Computed values

crystal; case; functional; remark; 0 K thermochemical threshold energy [eV]
gas-phase dissociative electron attachment e⁻ + SiCpMe2 → SiCpMe⁻ (rearranged) + CH3; -; PBE0-D3(BJ)//ωB97X-D3(BJ); not checked against measurements; 1.83
electron-attachment-induced cleavage of vapor-phase IrCl(OH) into neutral Ir(OH) and the atomic chlorine anion; -; r2SCAN-D4//ωB97X-D3(BJ); not checked against measurements; 0.63
gas-phase reaction e + Si(O)HBr → SiHBr + O⁺ + 2e; -; PBE0-D3(BJ)//ωB97X-D3(BJ); not checked against measurements; 19.70
gas-phase reaction e + AlOI → AlI + O⁺ + 2e; -; PBE0-D3(BJ)//ωB97X-D3(BJ); not checked against measurements; 18.08
electron-impact cracking of CoOBr gas to CoBr⁺ + O + 2e⁻; -; CCSD(T)//ωB97X-D3(BJ); "not checked against measurements; a large triples correction"; 12.96
the gas-phase dissociative ionization e⁻ + ZrCl3Br → ZrCl3 + Br⁺ + 2 e⁻; -; r2SCAN-D4//ωB97X-D3(BJ); not checked against measurements; 16.11
gas-phase ionizing electron–ZnCl(NC4H8) collision yielding ZnCl + NC4H8⁺ + 2e (fragment ion rearranged); ligand: pyrrolidino; r2SCAN-D4//ωB97X-D3(BJ); not checked against measurements; 7.97
F⁻ + NbO⁺ ion-pair channel of gas-phase NbOF under electron impact; -; PBE0-D3(BJ)//ωB97X-D3(BJ); not checked against measurements; 9.67
gas-phase ion-pair formation e⁻ + InH(NEt2) → In(NEt2)⁺ + H⁻ + e⁻; -; PBE0-D3(BJ)//ωB97X-D3(BJ); not checked against measurements; 7.05
gas-phase dissociative electron attachment e⁻ + PH2(tBu) → PH2 + tBu⁻; -; r2SCAN-D4//ωB97X-D3(BJ); not checked against measurements; 2.64
gas-phase dissociative ionization e⁻ + GePhCl3 → GePhCl2 + Cl⁺ + 2 e⁻; -; ωB97M-V//ωB97X-D3(BJ); not checked against measurements; 16.96
F⁻ + SiFI⁺ ion-pair channel of gas-phase SiF2I under electron impact; -; CCSD(T)//ωB97X-D3(BJ); not checked against measurements; 10.75
gas-phase reaction e + CrF2 → CrF + F⁺ + 2e; -; CCSD(T)//ωB97X-D3(BJ); not checked against measurements; 22.60
gas-phase ion-pair formation e⁻ + Mg(vinyl)Cl → Mg(vinyl)⁺ + Cl⁻ + e⁻; -; ωB97M-V//ωB97X-D3(BJ); not checked against measurements; 7.98
gas-phase dissociative ionization e⁻ + SnMeCl2 → SnCl2 + CH3⁺ + 2 e⁻; -; B2GP-PLYP-D3(BJ)//ωB97X-D3(BJ); not checked against measurements; 10.64
gas-phase dissociative ionization e⁻ + Mo(C4H6)(CO)2 → Mo(CO)2 + 1,3-C4H6⁺ + 2 e⁻; ligand: butadiene; B2GP-PLYP-D3(BJ)//ωB97X-D3(BJ); "not checked against measurements; a ground state's spin is unsure"; 12.06